Simulation summary

* Zr3Tl2OF12 [#166]: r2SCAN bulk modulus B 68 GPa
* FrLuF4 [C2/c]: r2SCAN shifted to the HSE06 gap n (λ = 589 nm, E at 57° to a) 1.47, index of refraction for b-polarized light (589 nm) 1.48, n(589 nm) at 24° from c 1.49
* Ca2Ni2Ge [C2/c]: r2SCAN width of the hyperbolic region 0.00 eV, avg. Im ε_inter for λ from 800 to 2500 nm 27
* ZrHfSb [#139]: r2SCAN volume 22.3 Å³/atom
* AsSe2 [C2]: r2SCAN+rVV10 linear pressure coefficient of Eg -69.7 meV/GPa, calculated change in band gap per unit volumetric strain 0.99 eV, calculated volume deformation potential of the minimum direct band gap 3.48 eV, hydrostatic bulk modulus 14.2 GPa
* Ni2SrBaP2 [#164]: r2SCAN dip position in the reflection spectrum 390 nm, R at the reflectance dip 20 %
* Al2AuZr2 [#12]: r2SCAN calculated bandgap 0.00 eV
* Au5Mg4Y [#123]: r2SCAN ε1 at 633 nm -17, absorptive part ε2 of the complex permittivity for 633 nm light 15
* GaAgCu [#129]: r2SCAN width of the hyperbolic region 0.00 eV, avg. Im ε_inter for λ from 800 to 2500 nm 19
* Cu2IrLa2 [#12]: r2SCAN ε″ (interband, 0.5 eV) 65, ε″ (interband, 0.75 eV) 45, ε″ (interband, 1 eV) 31, ε″ (interband, 1.25 eV) 26, ε″ (interband, 1.5 eV) 23, ε″ (interband, 2 eV) 18
* CsAmS2O8 [#147]: r2SCAN calculated minimum direct band gap 0.79 eV, calculated energy gap including spin-orbit interaction 0.55 eV
* InZn2Sr3Ba3 [#189]: r2SCAN magnetization M 0.08 Bohr magnetons per atom